Computed values

When AuI (Cmme, #67) is calculated with r²SCAN+rVV10 shifted to the HSE06 gap, the refractive index along the a axis at 589 nm is 2.89, the refractive index along the b axis at 589 nm is 2.61 and the refractive index n in the crystallographic c direction at λ = 589 nm is 2.86.

When CeSnBr6 (C2/m) is calculated with r²SCAN+rVV10, the computed smallest direct gap is 0.57 eV and the computed fundamental gap including spin–orbit effects is 0.50 eV.

We ran DFT (r2SCAN) on IrSc₆As₂ (P6̄2m, #189) and found that its μ_0M_s is 0.23 T and its DOS spin polarization at E_F is 36 %.

When RuCoMn₄ (Cmmm, #65) is calculated with DFT (r2SCAN), the mean imaginary dielectric constant ε₂ due to interband transitions at wavelengths of 800 to 2500 nm is 31.